Formula	System	Method	Remark	Mean length of the stretching bonds [Å]	Cartesian force constant between the bond's two atoms (along the bond) [eV/Å²]	Share of the named motion in the band [%]
OH-terminated α-cristobalite SiO₂(101) with 4.9 single Si-OH groups per nm²	band of the Si-O stretch of OH bonded to Si (mixed with the motion of the slab's own bonds; bend of OH bonded to Si; 6 modes per cell) at the reacting site after the step O-SiMe3* + WF6 → O-WF5* + SiMe3F (earlier: SiMe3(NMe2) binds at O-H and loses NMe2 as HNMe2), 1.6 nm² cell	r2SCAN+rVV10	the product may have lower forms	1.620	28.1	68